monoclinic ZrO2 in P21/c, interstitial F next to interstitial H, charge -1, spin 1/2, about C1 symmetry, nucleus: Zr with 7 O at 2.08 to 2.27 Å, 3.24 Å from the atom with the most spin by PBEsol on HSE06 geometries (remark: hardly checked against measurements for such a metal; this charge is never the stable one; the orbital term is left out, and may be large; the isotropic part lacks core polarization) → ⁹¹Zr anisotropic hyperfine coupling constant b (A∥ = a + 2b) -5.35 MHz
a 5-atom Ti cluster on bare TiN(111), ending in Ti, lowest form found, unreacted with the surface by r²SCAN+rVV10 (remark: this method missed its lab check; the slab's magnetism may be an artefact; a cluster changed between flat and heaped in this method) → E_b = [n E_adatom/slab − E_cluster/slab − (n − 1) E_slab]/n 0.21 eV, binding energy of one atom to the rest of the adsorbed cluster, relative to an isolated adatom (positive if bound) 0.36 eV, excess energy per atom relative to the bulk metal 0.25 eV, E_b = (E_slab + n E_atom − E_cluster/slab)/n 4.62 eV, fragmentation energy, N → 3 + 2 atoms, both fragments adsorbed 0.87 eV
gas-phase dissociation Mg(NEtMe)(OH)⁻ → Mg(OH) + NEtMe⁻ by ωB97M-V//ωB97X-D3(BJ) (remark: not checked against measurements) → dissociation energy D_0 2.61 eV
bare Cu(100) substrate, ordered monolayer of the phosphonic acid C6H7O3P (R-PO(OH)2 → RPO3* + H2, R = phenyl), 5.26 molecules per nm², 2 per cell by rev-vdW-DF2 (remark: this kind of calculation missed its lab check; such changes were mostly too negative) → change in work function after coating (Δφ) -0.11 eV